rev-vdW-DF2 run on Rh(c-CCHCHCHCH)(CO)2 adsorbate on the (111) facet of Rh (remark: a ligand is bound by another atom than usual) finished: minimum Rh(ads)-Rh(surf) bond distance = 2.59 Å, minimum adsorbate–surface C–Rh distance = 1.95 Å, largest Rh-C bond length inside the adsorbate = 2.01 Å, d_max(C-C) within the adsorbate = 1.49 Å, internal Rh-O bond length of the adsorbate = 2.29 Å, largest C-O bond length inside the adsorbate = 1.23 Å